We ran r2SCAN+rVV10 on a top Al atom (originally bonded to 3 O) carrying 3 Cl and 2 CO (the surface has 3 H on its O atoms) on α-Al₂O₃ (0001), clean surface (surface area of 1.37 nm² per cell) (remark: a state may be metastable) and found that its Bader charge of the Al atom is 2.53 e, its total Bader charge of the ligands is -2.58 e, its outward displacement of the Al atom is 2.22 Å, its length of the Al atom's shortest bond to the surface is 1.85 Å and its number of the Al atom's remaining bonds to the surface is 1.